Computed values

NbRh [P2/m, No. 10]
functional: r2SCAN+SOC
remark: not checked against measurements; the lattice has imaginary phonons at 295 K in one or more functionals
ballistic conductance per area (across the (001) plane): 0.731 ×10¹⁵ S/m²
ballistic conductance per area (across the (100) plane): 0.995 ×10¹⁵ S/m²
ballistic conductance per area (across the (010) plane): 1.01 ×10¹⁵ S/m²
ballistic conductance per area (across the (110) plane): 1.07 ×10¹⁵ S/m²
ballistic conductance per area (across the (101) plane): 0.868 ×10¹⁵ S/m²
ballistic conductance per area (across the (011) plane): 0.994 ×10¹⁵ S/m²

NbIr [Pmma, No. 51]
functional: LAK
remark: not checked against measurements; the lattice has imaginary phonons at 295 K in one or more functionals
ballistic conductance per area (across the (001) plane): 0.785 ×10¹⁵ S/m²
ballistic conductance per area (across the (100) plane): 0.682 ×10¹⁵ S/m²
ballistic conductance per area (across the (010) plane): 0.952 ×10¹⁵ S/m²
ballistic conductance per area (across the (110) plane): 0.962 ×10¹⁵ S/m²
ballistic conductance per area (across the (101) plane): 0.797 ×10¹⁵ S/m²
ballistic conductance per area (across the (011) plane): 0.984 ×10¹⁵ S/m²